crystal	space group	case	functional	remark	result
Ag7Al	C2/m, #12	V_Ag⁰ defect (next to 10 Ag and 2 Al), Ag-rich limit, 32-atom supercell	PBEsol	-	formation energy 0.9 eV
Ca2SnBi4	I4/mmm, #139	-	PBEsol	-	density of states within about 0.4 eV of the Fermi energy 0.468 states/eV per atom
Ga4AlN2As3	R3m, #160	(11-20) slab, 5.5 Å thick layer	HISS	doubtful: it includes the strain energy of another functional's geometry	E_surf 0.5 J/m^2
Hf2SnS5Se	-	isolated sheet	HSEsol	-	EA 5.3 eV